Simulation summary

Ni₄SiP [Pnma]; DFT-r2SCAN; energy of the cheapest swap of two unlike atoms: 2.85 eV
Na₂MgGeTe₄ [I4̄2m]; DFT-r2SCAN; energy of the cheapest swap of two unlike atoms: 0.66 eV
PrCuSi [P6₃/mmc]; DFT-r2SCAN; energy of the cheapest swap of two unlike atoms: 0.77 eV
defect chalcopyrite HgIn₂Te₄; r2SCAN+rVV10; energy of the cheapest swap of two unlike atoms: 0.19 eV
Y₄UPd₁₅ [P4/mmm]; DFT-r2SCAN; energy of the cheapest swap of two unlike atoms: -0.38 eV
SmIr₂Si₂ [I4/mmm]; DFT-r2SCAN; energy of the cheapest swap of two unlike atoms: 3.39 eV
BaGeN [P4/nmm], elements: metals; DFT-r2SCAN; energy of the cheapest swap of two unlike atoms: 2.71 eV
Zr₆CuBi₂ [P6̄2m]; DFT-r2SCAN; energy of the cheapest swap of two unlike atoms: 1.55 eV
Ba4Bi3 [I-43d]; r2SCAN+rVV10; energy of the cheapest swap of two unlike atoms: 1.17 eV
Ca3MgTe4 [R-3m], elements: metals; DFT-r2SCAN; energy of the cheapest swap of two unlike atoms: 0.15 eV
CuHg₂AlS₄ [I4̄]; DFT-r2SCAN; energy of the cheapest swap of two unlike atoms: 0.31 eV
AgCuCdSnSe4 [I-4], elements: metals; DFT-HSE06; energy of the cheapest swap of two unlike atoms: 0.16 eV
CuGeAsSe [R3m]; DFT-r2SCAN; energy of the cheapest swap of two unlike atoms: 0.83 eV
Y₃Cu₃Sb₄ [I4̄3d]; r2SCAN+rVV10 (remark: another defect is cheaper); energy of the cheapest swap of two unlike atoms: 5.16 eV
Rb₆Na₄Tl₁₂Pb [Im3̄]; r2SCAN+rVV10; energy of the cheapest swap of two unlike atoms: -0.22 eV
Cu2MgSiSe3S [Pmn21], elements: metals; DFT-r2SCAN; energy of the cheapest swap of two unlike atoms: 0.25 eV
BaAg₂SiS₄ [I222]; DFT-r2SCAN; energy of the cheapest swap of two unlike atoms: 1.35 eV
MnPt₂Al₄ [R3̄m]; DFT-r2SCAN; energy of the cheapest swap of two unlike atoms: 1.31 eV
CaPb3Te4 [Pm-3m], elements: metals; DFT-r2SCAN; energy of the cheapest swap of two unlike atoms: 0.16 eV
Zr₆CoGa₂ [P6̄2m]; DFT-r2SCAN; energy of the cheapest swap of two unlike atoms: 1.09 eV
Sc₂InSe [P6₃/mmc]; DFT-r2SCAN; energy of the cheapest swap of two unlike atoms: 2.33 eV
Ag2CdIn2S5 [C2221], elements: metals; DFT-r2SCAN; energy of the cheapest swap of two unlike atoms: 0.29 eV
Na₃Au₂Pb [Fmm2]; DFT-r2SCAN; energy of the cheapest swap of two unlike atoms: 0.47 eV
ScMg₃Zn₄ [P4/mmm]; DFT-r2SCAN; energy of the cheapest swap of two unlike atoms: 0.25 eV